Calculated properties

RbHfSe2F (P21/m, monoclinic) / r2SCAN+rVV10 / formation energy from the elements: -2.2 eV atom⁻¹
Mn2PdTe6 (P-31m, trigonal) / r2SCAN+rVV10 / average QTAIM charge of Mn: 0.84 e / average QTAIM charge of Pd: -0.12 e / average QTAIM charge of Te: -0.26 e
LaPdGaN (P4/nmm, tetragonal) / r2SCAN / C11: 154 GPa / C12: 102 GPa / C13: 93.2 GPa / C33: 225 GPa / C44: 58.7 GPa / C66: 71.4 GPa
Ag4Al3 (P-1, triclinic) / r2SCAN / V/N: 16 Å3/atom
Cr4GeSiC2 (P-6m2, hexagonal) / r2SCAN / bare Drude plasma energy: 2.78 eV / lowest principal unscreened plasma frequency: 2.17 eV / energy of the lowest plasmon mode: 21.83 eV / solar absorptance αs (opaque): 47 % / visible light transmittance of a 10 nm film: 25 % / width of the hyperbolic region: 0.00 eV
AgGa6Al2 (P-6m2, hexagonal) / r2SCAN / L*: 97 / a* (CIELAB colour): 0.00 / CIELAB b*: 0.00 / C*: 0.00
K2Pu2Br7 (Cmmm, orthorhombic) / r2SCAN+rVV10 / V/N: 35 Å3/atom
MgSnP (C2/m, monoclinic) / r2SCAN+rVV10 / mean Mg Bader volume: 7.3 Å^3 / mean Sn Bader volume: 29.2 Å^3 / mean P Bader volume: 41.7 Å^3
CH8BLiN2O (C2/c) / r2SCAN + SOC / valence-band spin splitting Δv: 0.00 meV / k-linear spin-splitting coefficient of the valence band: 0.00 eV Å / SOC-induced conduction-band spin splitting: 0.00 meV / spin-splitting strength α in the conduction band: 0.00 eV Å
Rh3Ge (I4/mcm, tetragonal) / r2SCAN / average QTAIM charge of Rh: -0.19 e / average QTAIM charge of Ge: 0.57 e
Y4SnGe2 (I-42d, tetragonal) / r2SCAN / ε2 at 0.5 eV excluding the intraband (Drude) term: 16 / ε2 at 0.75 eV excluding the intraband (Drude) term: 20 / ε2 at 1 eV excluding the intraband (Drude) term: 28 / ε2 at 1.25 eV excluding the intraband (Drude) term: 33 / ε2 at 1.5 eV excluding the intraband (Drude) term: 23 / ε2 at 2 eV excluding the intraband (Drude) term: 16
Ba5Ga6F2 (P-3c1, trigonal) / HSE06 / calculated bandgap energy: 0.9 eV
Nb2RhSi2 (P4/mbm) / r2SCAN / intraband plasma frequency: 2.91 eV / RMS Fermi velocity: 2.74 ×10⁵ m/s / electrical resistivity times electron MFP: 18.1 ×10⁻¹⁶ Ω m² / lowest free-carrier plasma energy: 2.87 eV / maximum plasma energy ħω_p: 3.00 eV / ρλ product along the best axis: 15.4 ×10⁻¹⁶ Ω m²
cadmium oxide (P63mc, hexagonal) / r2SCAN / energy separation ΔE to the next valence band: 0.00 eV
Ni2PdS4 (Fd-3m, cubic) / r2SCAN / Js: 0.026 T / spin polarization at the Fermi level: 39 %
Ti3Co2Pt (P4/mmm, tetragonal) / r2SCAN / real relative permittivity (n² − k²) at 633 nm: 9.7 / imaginary permittivity ε″ at 633 nm: 17